Calculated properties

According to PBEsol, an Ag dopant on an Au site (Ag_Au) (14-fold site) in BaAu8Cu4 (space group C2/m) (1 out of 16) has a lattice constant a of 10.54 Å, a lattice constant b of 9.112 Å, a lattice constant c of 5.274 Å, a mean distance from the doped site to its 14 nearest neighbours of 2.979 Å and a change in volume per atom of -0.026 %.

At the r2SCAN-L level, Y3Sc3P2As3Sb (space group Cm) (remark: doubtful: it includes the strain energy of another functional's geometry) shows an energy of mixing from Sc6P2As3Sb and Y6P2As3Sb in the C2/m structure of 27.20 meV/atom.

According to r2SCAN+D3(BJ), a neutral vacancy on the Y sublattice (V_Y) (next to 2 Pd and 2 Se) in Y7Pd2Se2 (space group Imm2) (33 atoms/cell) has a density of states within about 0.4 eV of the Fermi level of 0.825 states/eV per atom.

At the rev-vdW-DF2 level, Mg2La3Ag (space group C2/m) shows a density of states within about 0.4 eV of the Fermi level of 1.036 states/eV per atom.

According to PBEsol, UAuSn (space group P6_3/mmc) has a computed band gap of 0.00 eV. Experiment gives it a band gap of 0 eV (CaIn2 type, metallic, no gap).

At the PBEsol level, the (001) surface of Sc3BiTe2 (space group I4/mmm) (8.8 Å film) shows a work function of 3.20 eV.

At the r2SCAN-L level, Hf4Ta4TeSe3 (space group I4mm) (remark: doubtful: it includes the strain energy of another functional's geometry) shows an energy of mixing from HfTaSe and HfTaTe in the P4/nmm structure of 0.367 meV/atom.

According to MACE-MPA-0+D3(BJ) (machine-learned potential), a Ge dopant on a Cd site (Ge_Cd) in MgCdZn2O4 (space group I-4) (1 out of 5) has a substitution energy of 0.04 eV.

According to r2SCAN, Lu3ScIn2F14 (space group Imm2) has a formation energy of -3.83 eV/atom.

At the MS1 level, a sheet of PtSSe (space group R-3m) (2 layers) shows an ionization energy of 6.33 eV.

According to HSE06, a (10-10) slab of Pb3CdS2Se2 (space group R-3m) (3.6 Å thick film) has an ionization energy of 4.79 eV.

At the HSEsol level, a (001) slab of Co2Ni (approx. thickness: 10 Å, orientation: {100} (parent cubic basis), substitution: Ru for outermost Co) (remark: doubtful) shows a density of states within about 0.2 eV of the Fermi level of 0.234 states/eV per atom and a spin polarisation near the Fermi level of -31.24 %.

At the BLYP level, an I dopant on a Te site (I_Te) (4-fold site) in Sc3Te4 (space group Pbam) (1 out of 16) (remark: doubtful: it includes the strain energy of another functional's geometry) shows a substitution energy of 0.46 eV.

According to r2SCAN, a neutral C vacancy (site 1 of 3) in HfTi4C5 (space group R-3m) (40-atom cell, from the pure elements) has a formation energy of 1.36 eV.

According to PBEsol, MnIr5 (space group Cmmm) has a density of states within about 0.2 eV of the Fermi level of 0.840 states/eV per atom, a spin polarisation near the Fermi level of 22.77 %, a shear modulus (Hill average) of 224.7 GPa, a Young's modulus (Hill average) of 552.8 GPa, a largest spin moment on one atom of 2.334 μB and a Poisson's ratio (Hill average) of 0.230.

At the PBEsol level, a neutral vacancy on the K sublattice (V_K) in cubic perovskite potassium trifluoronickelate (40 atoms/cell) shows a computed gap between filled and empty levels of 0.000 eV.

According to r2SCAN+SOC, a neutral vacancy on the Pt sublattice (V_Pt) (site 1 of 4) in Pt2GeSi (space group Pmc2_1) (32 atoms/cell) has a density of states within about 0.4 eV of the Fermi level of 0.258 states/eV per atom.

At the optB88-vdW level, a neutral Zr-on-Cu antisite in Zr4CuP (space group P4/mcc) (24-atom cell) shows a density of states within about 0.4 eV of the Fermi level of 0.881 states/eV per atom.

According to PBEsol, a neutral F interstitial in Ga2Al3As4Sb (space group Imm2) (30-atom cell) has a computed widest gap near the Fermi level of 0.617 eV and a computed gap between filled and empty levels of 0.000 eV.

According to LDA, a 2D sheet of MoVS3Se (space group Cm) (1-layer slab) has a density of states within about 0.2 eV of the Fermi level of 0.586 states/eV per atom.

At the r2SCAN+D3(BJ) level, a 2D sheet of NiSeS (space group R-3m) (1-layer slab) shows a density of states within about 0.2 eV of the Fermi level of 0.416 states/eV per atom.

According to r2SCAN, Mg3Hf2TaN6 (space group C2/m) has a shortest distance between two atoms of 2.137 Å.

At the rev-vdW-DF2 level, Sc2In4Te5S3 (space group Pm) (remark: doubtful: the cell and its end members may not have kept one structure) shows an energy of mixing from ScIn2Te4 and ScIn2S4 in the R-3m structure of 14.30 meV/atom.

According to PBEsol, Y2AsSb (space group P63/mmc) has an elastic constant C33 of 130.3 GPa, an elastic constant C44 of 63.73 GPa, a Poisson's ratio (Hill average) of 0.252, a longitudinal speed of sound in a polycrystal of 4.721 km/s, a transverse speed of sound in a polycrystal of 2.717 km/s and an elastic Debye temperature of 301.6 K.

At the rVV10 level, Nb3VS10 (space group Pm) shows a volume of 27.4 Å³/atom.

According to r2SCAN, a neutral Te vacancy (site 2 of 2) in Zn5S2SeTe2 (space group R3m) (40-atom cell) has a mean outward shift of the defect site's first shell of neighbours of -0.261 Å and a largest shift of a host atom of 0.617 Å.

According to MS0, YZrAs (space group P4/nmm) (remark: doubtful: it includes the strain energy of another functional's geometry) has a formation energy of -1.08 eV/atom.

At the HSE06 level, a (100) slab of zircon-type gadolinium orthovanadate (7.2 Å thick film) shows a largest spin moment on one atom of 6.927 μB.

At the optB88-vdW level, a (11-20) slab of KZrTe2 (space group R3m) (8.1 Å thick film) (remark: doubtful: it includes the strain energy of another functional's geometry) shows a surface energy of 0.46 J/m2.

At the MACE-MPA-0 (machine-learned potential) level, Ta3Ru4Al (space group P4/mmm) shows a bulk modulus of 241 GPa.

According to PBEsol, a Ti dopant on a Mo site (Ti_Mo) in MoNi5 (space group F-43m) (1 out of 4) has a substitution energy of -1.73 eV.

According to PBEsol, a (100) slab of Hf2Nb2CN2 (space group Imm2) (8.8 Å thick film) has a work function of 3.24 eV.